According to PBEsol, hexagonal Mg2 Sr1 Y3 (P6/mmm, hexagonal) has a magnetic moment of 0.00 μB/atom.
According to r2SCAN, tetragonal lithium scandate (I4$_{1}$/amd, tetragonal) has a magnetic moment of 0.00 μB/atom.
At the r2SCAN level, orthorhombic Cl1 H1 Mg1 S1 (Pmn2$_{1}$, orthorhombic) shows a magnetic moment of 0.00 μB/atom.
According to r2SCAN+rVV10, BiSnTe4 (P-3m1) has a magnetic moment of 0.00 μB/atom.
According to vdW-DF3-opt2, monoclinic C1 Te1 Th1 (C2/m, monoclinic) has a magnetic moment of 0.00 μB/atom.
According to r2SCAN, K3BN2 (R-3c) has a magnetic moment of 0.00 μB/atom.
At the r2SCAN+rVV10 level, BaCdSbH (P4/nmm) shows a magnetic moment of 0.00 μB/atom.
At the r2SCAN level, rhombohedral Ge1 Pb1 S2 (R-3m, rhombohedral) shows a magnetic moment of 0.00 μB/atom.